r2SCAN gives Ti12In3Sn in Pmmm, #47 a ΔEf of -0.22 eV per atom.
r2SCAN gives BaSrMgF6 in P-31c, #163 a stiffness coefficient c11 of 95.4 GPa, a stiffness coefficient c12 of 54.0 GPa, a stiffness coefficient c13 of 43.4 GPa, a stiffness coefficient c33 of 48.0 GPa, a stiffness coefficient c44 of 31.6 GPa and a stiffness coefficient c15 of 8.6 GPa.
r2SCAN gives TiNb3C2As2 in P3m1, #156 a Re(ε) at 633 nm of 0.61 and an imaginary part of the dielectric function at 633 nm of 22.
r2SCAN gives NbMnCo2 in Fm-3m, #225 a Re(ε) at 633 nm of 19 and an imaginary part of the dielectric function at 633 nm of 21.
r²SCAN+U+rVV10 gives K2MoO3(C2O4)·H2O in P21/c, #14 an electron effective mass along the c axis of 0.97 mₑ and a conduction-band effective mass along b of 49 mₑ.
r2SCAN gives Ni2Bi3 in R-3c an interband contribution to ε2 at 3 eV of 16 and an interband contribution to ε2 at 5 eV of 5.9.
r²SCAN+U predicts that Cu5V2O10 in P21/c has a Curie-Weiss temperature θCW of -20 K.
r2SCAN gives TmSeF in Pnma, #62 a V/N of 20.4 Å3/atom.
r²SCAN+U gives YBi2NiO6 in R3 a stiffness coefficient c15 of 0.5 GPa.
r2SCAN predicts that Hf3In in Pm-3m has an average Bader volume of Hf of 19.9 Å3 and an average Bader volume of In of 26.1 Å3.
r²SCAN+rVV10 shifted to the HSE06 gap predicts that C9H16O5Si2 in C2/c has an absorption threshold for vertical transitions at α = 1 μm⁻¹ of 7.50 eV, a computed absorption onset energy minus bandgap of 0.06 eV, an absorption threshold for vertical transitions at α = 10 μm⁻¹ of 7.80 eV, an α at 589 nm (direct transitions only) of 0.00 per μm and a η_max of an ideal 0.5 μm thick solar cell (direct transitions only) of 0.0 %.
r2SCAN predicts that NbAu in P4/mmm, #123 has a computed band gap of 0.00 eV.